1. Si(111), with one H on each top Si atom, then modified (H replaced by Cl: 7.8 per nm²), recoil ejection of SiCl from the surface, kick along the outward normal to the group SiCl as a whole, which has 3 Si-Si bonds to the surface and whose Si lies 2.06 Å below the highest atom, 1.15 nm² cell at 0 K, one trajectory after a recoil of 8.435 eV: r2SCAN molecular dynamics atomic-sphere magnetic moment of the SiCl group at t = 140.08 fs 0.24 μ_B, atomic-sphere magnetic moment of the SiCl group at t = 181.07 fs 0.26 μ_B